Computed values

Within r2SCAN+U, Fe4F13 (space group R3, #146) is found to have a total magnetic moment per atom of 0.1 μB per atom. Within r2SCAN, Ba2Mn2P3H (space group Cmcm, #63) is found to have a total magnetic moment per atom of 0.0 μB per atom.